## molybdenum niobium nitride MoNbN in P3m1
PBEsol results
energy of formation: -0.60 eV/atom

## Ta4CN3 in Pm-3m
r2SCAN results
energy of formation: -0.92 eV/atom

## CsTe2O6 in Fd-3m
PBE results
energy of formation: -1.14 eV/atom

## titanium tungsten oxide TiWO5 in Pmm2
r2SCAN results
remark: doubtful: it includes the strain energy of another functional's geometry
energy of formation: -2.59 eV/atom

## Ir-Cu compound Ir2Cu in I4/mcm
PBEsol results
energy of formation: 0.43 eV/atom

## Zr2Hf2CN3 in P-6m2
PBEsol results
energy of formation: -1.33 eV/atom

## PdPtS2 in P-3m1
PBEsol results
energy of formation: -0.17 eV/atom

## W4S5Se3 in Pm, Pm order with 25% unlike pairs
PET-OMat-S (machine-learned potential) results
remark: doubtful: it includes the strain energy of another functional's geometry
energy of formation: -0.69 eV/atom

## calcium lead tin selenide CaPbSn2Se6 in P4/mmm
LAK results
remark: doubtful: it includes the strain energy of another functional's geometry
energy of formation: -0.24 eV/atom

## wurtzite zinc(II) sulfide, initially wurtzite
PBE results
remark: doubtful: it includes the strain energy of another functional's geometry
energy of formation: -0.79 eV/atom
measured: ZnS (zinc blende, F-43m): formation enthalpy -203 kJ/mol (298 K)

## vanadium cobalt boride VCoB3 in Cmcm
PBE results
energy of formation: -0.62 eV/atom

## TaScYKO6 in P4mm
LDA results
remark: doubtful: it includes the strain energy of another functional's geometry
energy of formation: -3.51 eV/atom

## cubic lanthanum titanium trioxide
revPBE results
energy of formation: -2.99 eV/atom

## titanium tin sulfide TiSnS4 in P-3m1
PBE results
remark: doubtful: it includes the strain energy of another functional's geometry
energy of formation: -0.79 eV/atom

## Li6S2HBr in C2
PET-OMat-S+D3(BJ) (machine-learned potential) results
energy of formation: -1.18 eV/atom

## Au4NBr in I-4m2
PET-MAD-S 1.6 (machine-learned potential) results
energy of formation: 0.54 eV/atom

## Sb2S2Te in I4/mmm
PBE+D3(BJ) results
energy of formation: -0.09 eV/atom

## Sr-Mg compound SrMg2 in Fd-3m
optB88-vdW results
remark: doubtful: it includes the strain energy of another functional's geometry
energy of formation: -0.13 eV/atom
measured: SrMg2 (Laves phase, P63/mmc): formation enthalpy -21.3 kJ/mol

## lanthanum aluminum bismuth oxide LaAl2BiO6 in R32
PBEsol results
energy of formation: -2.83 eV/atom

## ordered In0.5Ga0.5Se in P-6m2
rSCAN results
remark: doubtful: it includes the strain energy of another functional's geometry
energy of formation: -0.66 eV/atom

## ordered GaAs0.5Sb0.5 in P-4m2
SCAN results
remark: doubtful: it includes the strain energy of another functional's geometry
energy of formation: -0.23 eV/atom

## tin zinc oxide SnZnO2 in P4/nmm
LDA results
energy of formation: -1.30 eV/atom

## YNbO4 (yttrium orthoniobate) in I-4m2
MACE-MPA-0 (machine-learned potential) results
energy of formation: -3.17 eV/atom

## stishovite (SiO2) in P42/mnm
PW91 results
remark: doubtful: it includes the strain energy of another functional's geometry
energy of formation: -2.61 eV/atom
measured: formation enthalpy -874.4 kJ/mol (stishovite, 298 K)

## ScAuH2F2 in R3m
PET-MAD-S 1.6 (machine-learned potential) results
remark: doubtful: it includes the strain energy of another functional's geometry
energy of formation: -1.59 eV/atom

## tungsten vanadium nitride W2VN3 in C2/m
PBE results
remark: doubtful: it includes the strain energy of another functional's geometry
energy of formation: -0.39 eV/atom

## Ba2AsTaO6 in P4/mmm
revPBE results
remark: doubtful: it includes the strain energy of another functional's geometry
energy of formation: -2.25 eV/atom

## ordered Hf0.5Ti0.5OS in Cmmm
PBE results
energy of formation: -2.11 eV/atom

## Ce-Ni-Pd-Al compound CeNiPdAl3 in P6_3/mmc
PET-OMat-S (machine-learned potential) results
energy of formation: -0.69 eV/atom

## platinum chromium oxide PtCrO2 in R-3m
PBEsol results
remark: not the ground state
energy of formation: -1.36 eV/atom

## ordered InSe0.75S0.25 in P3m1
LDA results
remark: doubtful: it includes the strain energy of another functional's geometry
energy of formation: -0.49 eV/atom

## BSbGaAl2As5 in R3m
PBE results
remark: doubtful: it includes the strain energy of another functional's geometry
energy of formation: -0.01 eV/atom